Relaxed structures from a DFT study of these cases:
- HfCl4 adsorbed on a full inhibitor layer of (dimethylamino)trimethylsilane (bound by SiMe3(NMe2) + H* → SiC3H9* + C2H7N; 2.8 per nm²) on hydroxylated wurtzite ZnO(0001), with 5.6 bridging OH per nm²
- the reaction O-[C3H9Si]* + HfCl4 → O-HfCl3* + [C3H9Si]Cl at a full inhibitor layer of (dimethylamino)trimethylsilane (bound by SiMe3(NMe2) + H* → SiC3H9* + C2H7N; 2.8 per nm²) on hydroxylated wurtzite ZnO(0001), with 5.6 bridging OH per nm²
- the reaction O-H* + HfCl4 → O-HfCl3* + HCl at a full inhibitor layer of (dimethylamino)trimethylsilane (bound by SiMe3(NMe2) + H* → SiC3H9* + C2H7N; 2.8 per nm²) on hydroxylated wurtzite ZnO(0001), with 5.6 bridging OH per nm²
- the reaction HfCl4 → HfCl3* + Cl* at a full inhibitor layer of (dimethylamino)trimethylsilane (bound by SiMe3(NMe2) + H* → SiC3H9* + C2H7N; 2.8 per nm²) on hydroxylated wurtzite ZnO(0001), with 5.6 bridging OH per nm²
- HfCl4 adsorbed on a full inhibitor layer of (dimethylamino)trimethylsilane (bound by SiMe3(NMe2) + H* → SiC3H9* + C2H7N; 2.8 per nm²), less one molecule per cell, on hydroxylated wurtzite ZnO(0001), with 5.6 bridging OH per nm²
- the reaction HfCl4 → HfCl3* + Cl* at a full inhibitor layer of (dimethylamino)trimethylsilane (bound by SiMe3(NMe2) + H* → SiC3H9* + C2H7N; 2.8 per nm²), less one molecule per cell, on hydroxylated wurtzite ZnO(0001), with 5.6 bridging OH per nm²
- the reaction O-H* + HfCl4 → O-HfCl3* + HCl at a full inhibitor layer of (dimethylamino)trimethylsilane (bound by SiMe3(NMe2) + H* → SiC3H9* + C2H7N; 2.8 per nm²), less one molecule per cell, on hydroxylated wurtzite ZnO(0001), with 5.6 bridging OH per nm²
- the reaction O-[C3H9Si]* + HfCl4 → O-HfCl3* + [C3H9Si]Cl at a full inhibitor layer of (dimethylamino)trimethylsilane (bound by SiMe3(NMe2) + H* → SiC3H9* + C2H7N; 2.8 per nm²), less one molecule per cell, on hydroxylated wurtzite ZnO(0001), with 5.6 bridging OH per nm²

They can include metastable forms and reference structures, such as a clean host or a free molecule. Learned potentials proposed many of the starting structures, and made any amorphous part.

A slab (C9H40O72Si3Zn64), relaxed in r2SCAN+rVV10 with the first 72 atoms held:
188
Lattice="12.9027 0 0 -6.4513 11.174 0 0 0 27.5" pbc="T T F"
H -0.041 1.796 6
H 6.411 1.796 6
H -1.653 4.59 6
H 4.798 4.59 6
H -3.266 7.383 6
H 3.185 7.383 6
H -4.879 10.177 6
H 1.572 10.177 6
O -0.044 1.796 6.964
O 3.194 1.811 6.997
O 6.407 1.796 6.964
O 9.645 1.811 6.997
O -1.657 4.589 6.964
O 1.581 4.605 6.997
O 4.794 4.589 6.964
O 8.033 4.605 6.997
O -3.27 7.383 6.964
O -0.032 7.398 6.997
O 3.182 7.383 6.964
O 6.42 7.398 6.997
O -4.883 10.176 6.964
O -1.644 10.192 6.997
O 1.569 10.176 6.964
O 4.807 10.192 6.997
Zn 4.696 0.817 7.592
Zn 11.148 0.817 7.592
Zn 1.662 0.919 7.625
Zn 8.113 0.919 7.625
Zn 3.084 3.61 7.592
Zn 9.535 3.61 7.592
Zn 0.049 3.712 7.625
Zn 6.5 3.712 7.625
Zn 1.471 6.404 7.592
Zn 7.922 6.404 7.592
Zn -1.564 6.506 7.625
Zn 4.887 6.506 7.625
Zn -0.142 9.197 7.592
Zn 6.309 9.197 7.592
Zn -3.177 9.299 7.625
Zn 3.275 9.299 7.625
O 1.54 0.836 9.559
O 7.991 0.836 9.559
O 4.808 0.884 9.586
O 11.26 0.884 9.586
O -0.073 3.629 9.559
O 6.379 3.629 9.559
O 3.196 3.677 9.586
O 9.647 3.677 9.586
O -1.686 6.423 9.559
O 4.766 6.423 9.559
O 1.583 6.471 9.586
O 8.034 6.471 9.586
O -3.298 9.216 9.559
O 3.153 9.216 9.559
O -0.03 9.264 9.586
O 6.421 9.264 9.586
Zn 3.163 1.796 10.166
Zn 9.615 1.796 10.166
Zn 1.551 4.59 10.166
Zn 8.002 4.59 10.166
Zn -0.062 7.383 10.166
Zn 6.389 7.383 10.166
Zn -1.675 10.177 10.166
Zn 4.776 10.177 10.166
Zn -0.034 1.787 10.272
Zn 6.417 1.787 10.272
Zn -1.647 4.58 10.272
Zn 4.804 4.58 10.272
Zn -3.26 7.374 10.272
Zn 3.191 7.374 10.272
Zn -4.873 10.168 10.272
Zn 1.578 10.168 10.272
O 3.114 1.764 12.122
O 9.578 1.768 12.125
O 7.945 4.544 12.136
O 1.494 4.564 12.13
O 6.352 7.346 12.12
O -0.108 7.356 12.125
O -1.723 10.146 12.126
O 4.734 10.139 12.124
O -0.022 1.817 12.227
O 6.434 1.809 12.233
O -1.638 4.606 12.237
O 4.824 4.589 12.23
O -3.247 7.394 12.23
O 3.206 7.387 12.234
O -4.858 10.188 12.225
O 1.596 10.181 12.227
Zn 11.226 0.85 12.672
Zn 4.765 0.857 12.674
Zn 3.148 3.65 12.665
Zn 9.603 3.649 12.688
Zn 1.535 6.446 12.688
Zn 7.998 6.433 12.682
Zn -0.073 9.237 12.68
Zn 6.386 9.229 12.676
Zn 8.02 0.854 12.942
Zn 4.8 6.437 12.942
Zn 1.554 0.856 12.953
Zn 6.391 3.642 12.985
Zn -0.059 3.652 12.967
Zn -1.662 6.455 12.963
Zn -3.28 9.239 12.96
Zn 3.179 9.237 12.954
O 11.214 0.825 14.595
O 4.743 0.865 14.599
O 3.114 3.646 14.585
O 9.58 3.632 14.621
O 7.975 6.407 14.605
O 1.505 6.452 14.621
O -0.099 9.24 14.604
O 6.371 9.205 14.596
O 1.558 0.868 14.947
O 8.054 0.859 14.936
O 4.823 6.438 14.94
O 6.38 3.633 15.033
O -0.059 3.664 14.991
O -1.64 6.474 14.967
O 3.196 9.235 14.968
O -3.263 9.251 14.964
Zn 3.209 1.836 15.29
Zn 9.709 1.818 15.295
Zn 1.605 4.632 15.31
Zn 8.057 4.611 15.332
Zn 6.467 7.407 15.321
Zn -1.615 10.23 15.304
Zn 4.862 10.194 15.312
Zn 0.007 7.452 15.351
Zn -1.819 4.52 15.546
Zn 3.062 7.285 15.487
Zn -0.208 1.692 15.578
Zn 6.266 1.683 15.554
Zn 4.599 4.482 15.581
Zn -3.432 7.292 15.572
Zn -5.04 10.077 15.577
Zn 1.412 10.093 15.551
O 2.987 5.425 16.65
O 9.44 5.411 16.685
O 7.815 8.18 16.695
O 6.215 10.966 16.678
O -0.241 11.066 16.66
O 11.024 2.525 16.774
O 4.36 2.568 16.827
O 1.28 8.293 16.776
H 2.884 5.304 17.597
H 9.331 5.381 17.639
H 7.7 8.146 17.648
H 6.088 10.896 17.628
H -0.313 11.01 17.616
H 2.16 0.395 17.661
H 8.266 1.639 17.84
H -2.693 10.811 17.753
H 8.219 3.398 17.94
H 3.987 9.02 17.944
H 4 7.267 18.134
C 3.1 0.372 18.226
Si 3.865 2.092 18.307
Si 10.539 2.51 18.335
H 1.695 3.335 18.268
C 8.662 2.503 18.389
Si 1.677 8.219 18.357
H 0.986 5.826 18.53
C 3.554 8.19 18.516
H -1.802 4.919 18.735
H 10.719 0.057 18.802
H 1.52 10.654 18.931
C 2.504 3.193 18.993
C 0.886 6.721 19.149
H 2.86 0.002 19.228
H 12.186 0.916 19.325
C 11.095 0.975 19.261
H 6.049 1.381 19.304
C -1.663 3.975 19.268
H 2.871 4.179 19.293
H -0.186 6.896 19.282
C 1.097 9.723 19.32
H 0.006 9.808 19.315
H 8.285 2.427 19.412
H -0.587 3.854 19.419
C 5.263 2.098 19.549
H 5.732 3.084 19.597
H 3.877 8.313 19.554
H 2.063 2.74 19.886
H 1.3 6.493 20.136
H 10.714 0.999 20.287
H -2.119 4.078 20.258
H 1.406 9.642 20.367
H 4.893 1.856 20.549

A slab (C9H40O72Si3Zn64), relaxed in r2SCAN+rVV10 with the first 72 atoms held:
188
Lattice="12.9027 0 0 -6.4513 11.174 0 0 0 27.5" pbc="T T F"
H -0.041 1.796 6
H 6.411 1.796 6
H -1.653 4.59 6
H 4.798 4.59 6
H -3.266 7.383 6
H 3.185 7.383 6
H -4.879 10.177 6
H 1.572 10.177 6
O -0.044 1.796 6.964
O 3.194 1.811 6.997
O 6.407 1.796 6.964
O 9.645 1.811 6.997
O -1.657 4.589 6.964
O 1.581 4.605 6.997
O 4.794 4.589 6.964
O 8.033 4.605 6.997
O -3.27 7.383 6.964
O -0.032 7.398 6.997
O 3.182 7.383 6.964
O 6.42 7.398 6.997
O -4.883 10.176 6.964
O -1.644 10.192 6.997
O 1.569 10.176 6.964
O 4.807 10.192 6.997
Zn 4.696 0.817 7.592
Zn 11.148 0.817 7.592
Zn 1.662 0.919 7.625
Zn 8.113 0.919 7.625
Zn 3.084 3.61 7.592
Zn 9.535 3.61 7.592
Zn 0.049 3.712 7.625
Zn 6.5 3.712 7.625
Zn 1.471 6.404 7.592
Zn 7.922 6.404 7.592
Zn -1.564 6.506 7.625
Zn 4.887 6.506 7.625
Zn -0.142 9.197 7.592
Zn 6.309 9.197 7.592
Zn -3.177 9.299 7.625
Zn 3.275 9.299 7.625
O 1.54 0.836 9.559
O 7.991 0.836 9.559
O 4.808 0.884 9.586
O 11.26 0.884 9.586
O -0.073 3.629 9.559
O 6.379 3.629 9.559
O 3.196 3.677 9.586
O 9.647 3.677 9.586
O -1.686 6.423 9.559
O 4.766 6.423 9.559
O 1.583 6.471 9.586
O 8.034 6.471 9.586
O -3.298 9.216 9.559
O 3.153 9.216 9.559
O -0.03 9.264 9.586
O 6.421 9.264 9.586
Zn 3.163 1.796 10.166
Zn 9.615 1.796 10.166
Zn 1.551 4.59 10.166
Zn 8.002 4.59 10.166
Zn -0.062 7.383 10.166
Zn 6.389 7.383 10.166
Zn -1.675 10.177 10.166
Zn 4.776 10.177 10.166
Zn -0.034 1.787 10.272
Zn 6.417 1.787 10.272
Zn -1.647 4.58 10.272
Zn 4.804 4.58 10.272
Zn -3.26 7.374 10.272
Zn 3.191 7.374 10.272
Zn -4.873 10.168 10.272
Zn 1.578 10.168 10.272
O 3.12 1.76 12.124
O 9.577 1.764 12.125
O 1.499 4.543 12.131
O 7.957 4.555 12.126
O -0.109 7.349 12.123
O 6.35 7.353 12.121
O -1.72 10.144 12.127
O 4.725 10.138 12.131
O -0.018 1.806 12.236
O 6.428 1.81 12.228
O -1.628 4.6 12.231
O 4.814 4.599 12.234
O -3.246 7.398 12.227
O 3.199 7.399 12.23
O -4.857 10.191 12.23
O 1.596 10.188 12.229
Zn 11.223 0.848 12.682
Zn 4.767 0.852 12.683
Zn 3.152 3.639 12.683
Zn 9.61 3.649 12.677
Zn 1.538 6.432 12.667
Zn 7.997 6.441 12.677
Zn -0.069 9.233 12.672
Zn 6.384 9.237 12.677
Zn 8.014 0.862 12.947
Zn 4.79 6.455 12.938
Zn 1.568 0.859 12.967
Zn -0.061 3.646 12.975
Zn 6.402 3.651 12.956
Zn -1.668 6.445 12.957
Zn -3.278 9.239 12.962
Zn 3.166 9.239 12.97
O 4.748 0.837 14.608
O 11.204 0.825 14.611
O 3.131 3.615 14.614
O 9.594 3.638 14.602
O 1.513 6.403 14.59
O 7.976 6.424 14.599
O -0.078 9.216 14.596
O 6.362 9.216 14.6
O 8.031 0.883 14.94
O 4.804 6.473 14.938
O 1.587 0.873 14.97
O -0.064 3.645 15.006
O 6.409 3.666 14.971
O -1.655 6.459 14.954
O 3.165 9.24 14.998
O -3.261 9.251 14.969
Zn 9.69 1.831 15.297
Zn 1.608 4.603 15.316
Zn 8.077 4.623 15.312
Zn 0.007 7.41 15.293
Zn 6.468 7.413 15.317
Zn -1.595 10.201 15.309
Zn 4.845 10.19 15.315
Zn 3.251 1.822 15.351
Zn 4.641 4.524 15.492
Zn 3.007 7.279 15.54
Zn -0.199 1.686 15.562
Zn 6.253 1.699 15.554
Zn -1.829 4.505 15.587
Zn -3.43 7.291 15.572
Zn -5.04 10.082 15.573
Zn 1.403 10.096 15.568
O 2.982 5.409 16.649
O 9.443 5.406 16.682
O 7.813 8.184 16.697
O -0.206 10.981 16.656
O 6.223 10.972 16.684
O 4.597 2.545 16.776
O 10.947 2.553 16.792
O 1.288 8.116 16.771
H 9.337 5.3 17.631
H 2.915 5.375 17.607
H 7.704 8.09 17.647
H -0.295 10.915 17.61
H 6.134 10.876 17.635
H 8.772 0.57 17.825
H 0.483 5.269 17.82
H 6.631 4.5 17.92
H -0.979 6.257 17.915
H 3.832 10.836 17.888
H 5.139 5.426 18.079
Si 10.654 2.114 18.338
Si 1.036 7.67 18.321
C 9.725 0.474 18.363
Si 4.748 2.946 18.351
C 0.008 6.092 18.366
C 5.692 4.572 18.481
H 3.523 7.572 18.54
H 2.348 3.643 18.589
H 8.606 3.496 18.719
H 0.103 1.384 18.83
H -0.91 9.149 18.808
H 6.746 1.55 18.912
C 3.067 3.063 19.173
C 9.557 3.344 19.236
C 2.678 7.415 19.217
H 5.246 0.708 19.339
C 5.74 1.683 19.32
C -0.653 2.007 19.314
H 2.641 2.063 19.292
H 10.055 4.312 19.349
C 0.065 8.964 19.268
H 0.61 9.911 19.319
H 9.486 0.161 19.384
H -0.218 3.005 19.418
H -0.158 5.75 19.392
H 5.953 4.807 19.517
H 2.779 6.411 19.642
H 2.791 8.121 20.044
H 9.321 2.984 20.242
H 3.127 3.507 20.171
H -0.818 1.617 20.322
H -0.114 8.639 20.297
H 5.853 2.007 20.36

A slab (C9Cl3H39HfO72Si3Zn64), relaxed in r2SCAN+rVV10 with the first 72 atoms held:
191
Lattice="12.9027 0 0 -6.4513 11.174 0 0 0 27.5" pbc="T T F"
H -0.041 1.796 6
H 6.411 1.796 6
H -1.653 4.59 6
H 4.798 4.59 6
H -3.266 7.383 6
H 3.185 7.383 6
H -4.879 10.177 6
H 1.572 10.177 6
O -0.044 1.796 6.964
O 3.194 1.811 6.997
O 6.407 1.796 6.964
O 9.645 1.811 6.997
O -1.657 4.589 6.964
O 1.581 4.605 6.997
O 4.794 4.589 6.964
O 8.033 4.605 6.997
O -3.27 7.383 6.964
O -0.032 7.398 6.997
O 3.182 7.383 6.964
O 6.42 7.398 6.997
O -4.883 10.176 6.964
O -1.644 10.192 6.997
O 1.569 10.176 6.964
O 4.807 10.192 6.997
Zn 4.696 0.817 7.592
Zn 11.148 0.817 7.592
Zn 1.662 0.919 7.625
Zn 8.113 0.919 7.625
Zn 3.084 3.61 7.592
Zn 9.535 3.61 7.592
Zn 0.049 3.712 7.625
Zn 6.5 3.712 7.625
Zn 1.471 6.404 7.592
Zn 7.922 6.404 7.592
Zn -1.564 6.506 7.625
Zn 4.887 6.506 7.625
Zn -0.142 9.197 7.592
Zn 6.309 9.197 7.592
Zn -3.177 9.299 7.625
Zn 3.275 9.299 7.625
O 1.54 0.836 9.559
O 7.991 0.836 9.559
O 4.808 0.884 9.586
O 11.26 0.884 9.586
O -0.073 3.629 9.559
O 6.379 3.629 9.559
O 3.196 3.677 9.586
O 9.647 3.677 9.586
O -1.686 6.423 9.559
O 4.766 6.423 9.559
O 1.583 6.471 9.586
O 8.034 6.471 9.586
O -3.298 9.216 9.559
O 3.153 9.216 9.559
O -0.03 9.264 9.586
O 6.421 9.264 9.586
Zn 3.163 1.796 10.166
Zn 9.615 1.796 10.166
Zn 1.551 4.59 10.166
Zn 8.002 4.59 10.166
Zn -0.062 7.383 10.166
Zn 6.389 7.383 10.166
Zn -1.675 10.177 10.166
Zn 4.776 10.177 10.166
Zn -0.034 1.787 10.272
Zn 6.417 1.787 10.272
Zn -1.647 4.58 10.272
Zn 4.804 4.58 10.272
Zn -3.26 7.374 10.272
Zn 3.191 7.374 10.272
Zn -4.873 10.168 10.272
Zn 1.578 10.168 10.272
O 3.173 1.767 12.105
O 1.534 4.548 12.118
O 7.945 4.583 12.129
O -0.114 7.333 12.129
O 6.348 7.394 12.134
O -1.709 10.127 12.12
O 6.437 1.819 12.228
O 9.601 1.76 12.153
O -1.639 4.599 12.228
O 4.824 4.612 12.218
O -3.228 7.363 12.226
O 3.18 7.408 12.207
O -4.857 10.161 12.239
O 1.566 10.208 12.223
O 4.742 10.153 12.166
O -0.056 1.793 12.256
Zn 4.801 0.828 12.698
Zn 3.183 3.643 12.684
Zn 9.585 3.658 12.677
Zn 1.541 6.439 12.684
Zn 7.987 6.464 12.709
Zn -0.068 9.215 12.705
Zn 11.196 0.829 12.796
Zn 1.605 0.867 12.824
Zn 6.378 9.243 12.784
Zn -0.039 3.681 12.887
Zn 4.772 6.467 12.903
Zn -3.249 9.203 12.929
Zn 3.139 9.243 12.932
Zn 8.012 0.874 12.972
Zn 6.395 3.658 12.96
Zn -1.656 6.432 12.983
O 4.769 0.75 14.612
O 3.173 3.588 14.601
O 9.546 3.705 14.597
O 1.518 6.373 14.597
O 7.969 6.548 14.629
O -0.09 9.143 14.625
O 11.234 0.808 14.816
O 1.625 0.95 14.811
O 6.406 9.3 14.752
O -0.011 3.676 14.916
O 4.736 6.496 14.866
O -3.237 9.165 14.929
O 3.09 9.244 14.907
O 8.043 0.917 14.957
O 6.377 3.681 14.96
O -1.627 6.369 15.021
Zn -0.067 1.776 15.215
Zn 1.682 4.593 15.318
Zn 8.007 4.679 15.323
Zn 6.368 7.413 15.336
Zn 3.316 1.806 15.352
Zn 9.659 1.911 15.395
Zn 0.046 7.365 15.373
Zn -1.586 10.136 15.391
Zn 4.755 10.108 15.414
Zn -4.841 10.223 15.381
Zn -1.778 4.448 15.522
Zn 4.653 4.547 15.511
Zn 6.246 1.675 15.6
Zn -3.334 7.242 15.601
Zn 2.998 7.293 15.579
Zn 1.394 10.088 15.574
O 3.072 5.348 16.638
O -0.167 10.906 16.663
O 4.639 2.423 16.759
O 10.739 2.924 16.817
O 8.875 5.64 16.831
O 1.402 8.03 16.797
O -5.167 10.622 17.234
H 7.637 6.685 17.28
O 6.935 7.396 17.266
H 3.035 5.299 17.597
H 9.305 5.265 17.606
H -0.224 10.813 17.619
H 0.368 5.267 17.745
Cl 4.834 9.563 17.732
H 9.303 0.352 17.842
H -1 6.389 17.932
H 8.152 1.696 17.991
H 2.084 3.494 18.149
Cl -3.161 8.368 18.089
C -0.023 6.102 18.34
Hf 7.352 9.135 18.254
C 9.069 1.26 18.406
Si 10.473 2.509 18.39
Si 4.419 2.575 18.384
H 5.152 4.99 18.431
Si 1.158 7.568 18.361
H -0.395 1.093 18.464
H 2.112 1.757 18.456
H 3.629 7.143 18.599
C 2.585 2.709 18.722
H 6.473 3.876 18.755
C 5.411 4.062 18.95
H 4.516 0.169 18.977
H -0.614 9.205 18.979
C -0.877 1.811 19.133
C 2.747 7.059 19.236
H 6.092 0.942 19.283
C 5.009 1.079 19.335
H -0.158 2.61 19.331
H 8.855 4.226 19.263
H -2.385 4.849 19.317
H -0.197 5.719 19.35
C 0.382 8.95 19.344
H 1.016 9.842 19.315
H 8.841 0.946 19.43
C 9.9 3.956 19.44
H 2.692 6.032 19.614
H 2.374 2.882 19.781
H 5.309 4.248 20.022
H 11.836 1.296 20.078
H 2.931 7.702 20.101
H 4.75 1.181 20.393
H 0.274 8.665 20.394
H 9.969 3.675 20.496
Cl 7.21 9.551 20.578

A slab (C9Cl4H40HfO72Si3Zn64), relaxed in r2SCAN+rVV10 with the first 72 atoms held:
193
Lattice="12.9027 0 0 -6.4513 11.174 0 0 0 27.5" pbc="T T F"
H -0.041 1.796 6
H 6.411 1.796 6
H -1.653 4.59 6
H 4.798 4.59 6
H -3.266 7.383 6
H 3.185 7.383 6
H -4.879 10.177 6
H 1.572 10.177 6
O -0.044 1.796 6.964
O 3.194 1.811 6.997
O 6.407 1.796 6.964
O 9.645 1.811 6.997
O -1.657 4.589 6.964
O 1.581 4.605 6.997
O 4.794 4.589 6.964
O 8.033 4.605 6.997
O -3.27 7.383 6.964
O -0.032 7.398 6.997
O 3.182 7.383 6.964
O 6.42 7.398 6.997
O -4.883 10.176 6.964
O -1.644 10.192 6.997
O 1.569 10.176 6.964
O 4.807 10.192 6.997
Zn 4.696 0.817 7.592
Zn 11.148 0.817 7.592
Zn 1.662 0.919 7.625
Zn 8.113 0.919 7.625
Zn 3.084 3.61 7.592
Zn 9.535 3.61 7.592
Zn 0.049 3.712 7.625
Zn 6.5 3.712 7.625
Zn 1.471 6.404 7.592
Zn 7.922 6.404 7.592
Zn -1.564 6.506 7.625
Zn 4.887 6.506 7.625
Zn -0.142 9.197 7.592
Zn 6.309 9.197 7.592
Zn -3.177 9.299 7.625
Zn 3.275 9.299 7.625
O 1.54 0.836 9.559
O 7.991 0.836 9.559
O 4.808 0.884 9.586
O 11.26 0.884 9.586
O -0.073 3.629 9.559
O 6.379 3.629 9.559
O 3.196 3.677 9.586
O 9.647 3.677 9.586
O -1.686 6.423 9.559
O 4.766 6.423 9.559
O 1.583 6.471 9.586
O 8.034 6.471 9.586
O -3.298 9.216 9.559
O 3.153 9.216 9.559
O -0.03 9.264 9.586
O 6.421 9.264 9.586
Zn 3.163 1.796 10.166
Zn 9.615 1.796 10.166
Zn 1.551 4.59 10.166
Zn 8.002 4.59 10.166
Zn -0.062 7.383 10.166
Zn 6.389 7.383 10.166
Zn -1.675 10.177 10.166
Zn 4.776 10.177 10.166
Zn -0.034 1.787 10.272
Zn 6.417 1.787 10.272
Zn -1.647 4.58 10.272
Zn 4.804 4.58 10.272
Zn -3.26 7.374 10.272
Zn 3.191 7.374 10.272
Zn -4.873 10.168 10.272
Zn 1.578 10.168 10.272
O 3.115 1.753 12.125
O 9.564 1.811 12.145
O 1.52 4.56 12.118
O 7.953 4.599 12.141
O -0.11 7.342 12.126
O 6.367 7.372 12.149
O -1.684 10.149 12.114
O 4.761 10.143 12.149
O -0.02 1.778 12.223
O 6.429 1.779 12.21
O 4.793 4.603 12.192
O -3.212 7.37 12.235
O 3.174 7.423 12.211
O 1.601 10.202 12.23
O -1.642 4.572 12.264
O -4.876 10.173 12.256
Zn 4.764 0.853 12.695
Zn 11.2 0.86 12.687
Zn 3.16 3.637 12.698
Zn 1.542 6.44 12.69
Zn 8.01 6.473 12.73
Zn -0.046 9.225 12.688
Zn 9.567 3.675 12.754
Zn 6.373 9.229 12.801
Zn -0.012 3.622 12.907
Zn 6.367 3.636 12.868
Zn 4.758 6.448 12.877
Zn -3.243 9.24 12.87
Zn 1.568 0.863 12.962
Zn 8.016 0.867 12.968
Zn -1.63 6.426 12.966
Zn 3.179 9.256 12.965
O 4.715 0.814 14.615
O 11.145 0.888 14.608
O 3.152 3.616 14.606
O 1.489 6.407 14.609
O -0.076 9.169 14.608
O 9.475 3.785 14.733
O 8.075 6.551 14.692
O 6.333 3.599 14.808
O 4.709 6.465 14.821
O 6.393 9.192 14.786
O 0.042 3.58 14.909
O -3.189 9.247 14.862
O 1.564 0.863 14.988
O 8.031 0.903 14.962
O -1.601 6.358 15.032
O 3.189 9.275 14.957
Zn 1.659 4.607 15.327
Zn 7.843 4.689 15.284
Zn 6.368 7.313 15.32
Zn -1.555 10.201 15.337
Zn 3.253 1.849 15.364
Zn 9.65 1.904 15.351
Zn -1.678 4.398 15.375
Zn 0.052 7.413 15.408
Zn -4.861 10.109 15.408
Zn 4.817 10.247 15.393
Zn 6.228 1.721 15.53
Zn 3.017 7.298 15.518
Zn -3.253 7.379 15.483
Zn -0.218 1.661 15.578
Zn 4.657 4.524 15.624
Zn 1.415 10.091 15.574
O 4.614 2.65 16.73
O 10.998 2.754 16.708
O 2.972 5.41 16.651
O -0.215 10.964 16.65
O 1.387 8.222 16.772
O 5.827 11.162 16.896
Cl 6.624 5.648 17.155
O -5.092 9.55 17.328
H 7.015 10.151 17.435
O -3.309 7.617 17.465
H 2.946 5.315 17.608
H -0.268 10.83 17.601
H 11.77 0.258 17.667
H 0.786 3.48 17.886
H -2.693 6.991 17.868
H 4.219 7.297 17.913
H 4.182 9.066 17.871
H -1.511 5.48 18.013
H 4.071 0.061 18.179
H 7.056 1.662 18.216
Si -1.625 3.054 18.306
Si 1.891 8.229 18.345
H 2.651 1.084 18.41
Si 4.686 2.451 18.366
H 9.706 4.979 18.359
C 3.772 8.182 18.377
H 0.54 1.852 18.549
C 0.213 2.893 18.616
C -2.146 4.824 18.627
C 3.685 0.922 18.732
H 1.137 5.873 18.671
H 1.801 10.699 18.69
C 6.482 2.307 18.888
H 6.945 3.298 18.886
Hf -4.309 8.688 18.973
H 4.457 4.826 19.091
H 9.261 1.902 19.179
H 2.882 3.982 19.175
C 1.42 9.818 19.214
H 10.671 0.843 19.326
C 3.959 3.881 19.329
C 1.13 6.79 19.265
H 0.339 9.92 19.341
C 10.33 1.88 19.402
H 4.146 8.217 19.405
H 0.089 7.019 19.509
H 0.491 3.252 19.611
H -2.016 5.137 19.666
H 3.649 0.65 19.788
H 6.581 1.895 19.896
Cl -2.19 8.925 20.025
Cl 7.629 6.866 20.072
H 1.649 6.584 20.205
H 1.856 9.834 20.218
Cl -5.523 10.361 20.209
H 4.107 3.705 20.398
H 10.45 2.164 20.451
